r²SCAN predicts that AlGaInN<sub>3</sub> in Imm2, orthorhombic has a computed direct gap E<sub>g</sub>,dir of 1.601 eV.
GGA-PBEsol gives SnNi<sub>2</sub>Sc<sub>2</sub>S in R3m, rhombohedral (remark: doubtful) a DOS near E<sub>F</sub> (about ±0.2 eV) of 0.136 states/eV per atom.
GGA-PBEsol gives NbSe2F in Amm2 (at 6 GPa) a largest Se–ligand distance in the first coordination shell of 2.453 Å and a relative volume change of -10.69 %.
r²SCAN predicts that TlGeI<sub>3</sub> in Pm-3m, cubic has an electron band mass of 0.06 m_0.
GGA-PBE gives hexagonal VBaSe<sub>3</sub> (ferromagnetic order) a net spin moment of 0.17 μB per atom.
GGA-PBE gives a sheet of ZrHf3S8 (on the lattice of ZrPb3S8) an ionisation energy of 6.64 eV.
GGA-PBEsol predicts that cubic Rb<sub>2</sub>Te has a lowest optical phonon frequency at Γ (imaginary shown as negative) of 71.76 1/cm, an average high-frequency dielectric constant of 3.517, a static refractive index n(0) averaged over directions of 1.875 and a linear birefringence (e-ray index minus o-ray index) of 0.000.
rev-vdW-DF2 predicts that GaB<sub>5</sub>N<sub>4</sub>P<sub>2</sub> in Cm, monoclinic has an electron band mass of 0.89 m_0.
GGA-PBEsol gives Ti5SiN8 in F-43m (-1% biaxial strain in the (001) plane) a direction-averaged hole mass m<sub>h</sub> (harmonic mean) of 0.566 m_0.
MACE-MPA-0+D3(BJ) (machine-learned potential) predicts that MgLa2TiO6 in P21/c (+1% uniaxial strain along [100]) has an energy relative to the unstrained structure of 0.844 meV per atom and a uniaxial stress σ (positive in tension) of 2.223 GPa.
SevenNet-0 (machine-learned potential) gives V<sub>4</sub>Ta<sub>2</sub>HfN<sub>7</sub> in C2/m, monoclinic a lowest optical phonon frequency at Γ (imaginary shown as negative) of 62.23 1/cm.
GGA-PBEsol predicts that 2H-SiC (-2.25% [11-20] uniaxial strain, lateral dimensions fixed) has an electron band mass of 0.35 m_0. In experiments on unstrained SiC (α, wurtzite, P63mc), the electron mass is 0.6 m_e.